Calculated properties

compound, space group, case, theory, remark, result
clean (001) surface of C54-TiSi2, -, "reaction [CH3O]* + Hf(NMe2)4 → NMe2* + [CH3O]Hf(NMe2)3 (Hf(NMe2)4 = tetrakis(dimethylamido)hafnium) at a full inhibitor layer of trimethoxy(propyl)silane (bound by Si(nPr)(OMe)3 → SiC5H13O2* + CH3O*; 1.3 per nm²), 1.57 nm² cell", rev-vdW-DF2//r2SCAN+rVV10, not checked against measurements; the separated products may be too high; the slab has a lower form, reaction energy from the separated reactants to the separated products 0.31 eV
precursor complex for the gas-phase AlH(CH3)2 + SiH2 → Al(SiH3)(CH3)2 insertion, -, singlet, PW6B95-D3(BJ)//ωB97X-D3(BJ), not checked against measurements, H − H(separated reactants) at 298 K -151.9 kJ/mol
organosilicate glass (SiCOH) with two methyl groups to three Si (modelled as Si27C18O45H54), -, "reaction Si-O + CH3OH → Si-OCH3 + H-O of one molecule with one Si-O bond, at one 1.63 Å bond picked for a low transition state, with the attacked Si bonded to 4 O, and the leaving O to 2 Si at an angle of 134° to the bond", rev-vdW-DF2 on r2SCAN+rVV10 geometries, the same calculation in r2SCAN+rVV10 missed its lab check on reaction energies; the glass is a bond-switching model, "reaction energy ΔE referenced to the isolated molecule and the bare glass, negative if favorable -0.46 eV"
trigonal Ga2SrH2, "P-3m1, trigonal", r2SCAN structure, r2SCAN, "its Fermi surface is small, so slight doping could change this greatly", "(ρ₀λ)_a, constant mean free path 167 ×10⁻¹⁶ Ω m²; ρλ along the c axis at constant λ 209 ×10⁻¹⁶ Ω m²; ratio λ/⟨σ⟩ of mean free path to direction-averaged conductivity (constant λ) 179 ×10⁻¹⁶ Ω m²"
bare Mo(110), -, "reaction [C4H10N]* + MoCl5 → Cl* + [C4H10N]MoCl4 at a full inhibitor layer of butylamine (bound by BuNH2 → C4H10N* + ½ H2; 5.9 per nm²), 1.54 nm² cell, gas at 10 Pa", transition-state theory on optB88-vdW//r2SCAN+rVV10, "not checked against measurements; each molecule is taken to wait as the bound ion; from a constrained structure, not a true saddle; the top may be a constrained point on the way into the layer; with estimated vibrations", "log10 kr (reverse reaction, kr in s⁻¹) at 400 °C -1.1; log10 of the reaction probability per surface collision at 400 °C -14.4"
removal of one bromine atom from an isolated OsBr4 molecule to leave OsBr3, -, -, B2GP-PLYP-D3(BJ)//ωB97X-D3(BJ), not checked against measurements; a ground state's spin is unsure, bond dissociation energy at 0 K 2.82 eV
hydroxylated m-ZrO2(-111) with 4.5 × 10¹⁴ bridging OH/cm², -, "reaction C6H6N* + H2 → aniline + H* at a full inhibitor layer of aniline (bound by aniline + OH* → C6H6N* + H2O; 2.3 per nm²), 1.33 nm² cell, gas at 10 Pa", transition-state theory on r2SCAN+rVV10, this method missed its lab check on layers' densities and losses; with estimated vibrations, "log10 of the first-order pre-exponential factor for reaction of the adsorbed species in s⁻¹ at 250 °C 10.3; lg(k/s⁻¹) for the reaction starting from the adsorbed state, 250 °C 2.7"
monoclinic Mo3Al8, "C2/m, monoclinic", "0.2 at.% excess Al, cell with β = 101°", RPBE + transition-state theory with r2SCAN vibrations, the same calculation in r2SCAN missed its lab check on diffusion in compounds; a lower path may exist, "Arrhenius activation energy of the c-axis mass-transport diffusion coefficient of complete formula units (not a tracer coefficient) at 300 °C 4.29 eV; lg(D∥c/(cm²/s)) for net, non-tracer transport of complete formula units, T = 100 °C -58.0; lg(D∥c/(cm²/s)) for net, non-tracer transport of complete formula units, T = 300 °C -37.8; lg(D∥c/(cm²/s)) for net, non-tracer transport of complete formula units, T = 400 °C -32.2"
hexagonal Co, "P6_3/mmc, hexagonal", "(0001) cleavage through a layer of substitutional Ga on Co sites, 4.78 Ga per nm² or 1 per 4 primitive cells of the plane, neutral cell, cut between atomic planes 1.98 Å apart", PBEsol, -, "maximum local magnetic moment at a rigid opening of 2.2 Å 1.77 μ_B; max. atomic magnetic moment (rigid cleavage, fully separated) 1.76 μ_B"
amorphous form of InGaZnO4, -, "Ga atom (neighbours O at 1.82, 1.83 and 1.85 Å; H at 1.63 Å; nearest metal Zn at 2.70 Å; 1.63 Å from the defect) at an O vacancy holding two H (charge +2; as one H on metal and a hydroxyl; the missing O was bonded to 1 In, 1 Ga and 1 Zn; nearest metals Zn at 1.9 Å, Ga at 2.0 Å, In at 2.5 Å, Ga at 2.7 Å and Ga at 3.1 Å)", r2SCAN, "not checked against measurements; a learned potential made the glass; without the cell's charged background, about 0.2 eV higher per unit of positive charge; with the core hole its sign may differ", initial-state chemical shift of the Ga 1s binding energy from its mean in the defect-free film 0.32 eV; initial-state chemical shift of the Ga 1s XPS binding energy from the same atom's defect-free value 0.50 eV
"3-atom Au cluster on Ru(0001), with a full layer of H in fcc hollows", -, unreacted with the surface, r2SCAN+rVV10, this method missed its lab check, energy of the heaped or upright form less the flat-lying form 0.01 eV
bare NiAl(110), -, "B atom (bonded to 3 Cl, and to Ni of the surface) of intact adsorbed BCl3, coverage 1.08 per nm²", r2SCAN+rVV10, -, minimum bond distance r_min(B–Cl) 1.82 Å; d_max(B–Cl) 1.99 Å; adsorbate–substrate bond distance d(B–Ni) 2.02 Å; perpendicular height above the outermost heavy atom of the adsorbate-free substrate 1.9 Å
amorphous Si3N4 with surface densities of 4.3 NH2 and 4.3 NH per nm², -, "reaction C5HF6O2* + H2O → Hhfac + OH* at a full inhibitor layer of hexafluoroacetylacetone (enol) (bound by Hhfac + NH2* → C5HO2F6* + NH3; 1.7 per nm²), 1.16 nm² cell", r2SCAN+rVV10, this method missed its lab check on layers' densities and losses; its edge-sharing tetrahedra may be unusually reactive; one patch of a glass that a learned potential made; the slab has a lower form, activation energy Ea referenced to the adsorbed state 1.12 eV; ETS relative to the separated reactants 0.75 eV; adsorbed-product state energy with respect to the isolated reactants -0.73 eV; reaction energy from the separated reactants to the separated products 0.18 eV; ΔE_des (gaseous product) 0.91 eV
Y on Hf's site near the interface of monoclinic HfO2(001) on amorphous SiO2, -, "0.9 Å into the monoclinic HfO2 from interface 2, at a site bonded to 7 O", HISS, one site in one model; the same calculation in HSE06 missed its lab check, "effective correlation energy U (negative for negative-U behavior), charge state 0 -0.04 eV"
aqueous oxidation of the Si-H bond of Si(AsH2)(SiH3)(OH)-H (a cluster model of silicon with arsenic) by HO2⁻, -, "3 further explicit waters, etchant at 1 mol/L, multistep oxidation", r2SCAN-D4/SMD//B3LYP-D4, this method missed its lab check, activation free energy at 25 °C (largest rise from the reactants or any earlier minimum) 33.5 kJ/mol; log10 of the pseudo-first-order Eyring rate constant per bond in s⁻¹ at 25 °C and 1 mol/L etchant 6.9
monoclinic HfO2, -, "nearest-neighbor N_i–N_i pair, charge -2, at a 3-fold site of O, C1 symmetry", r2SCAN, -, N–N bond length at the defect 1.234 Å; net spin magnetic moment 0 μ_B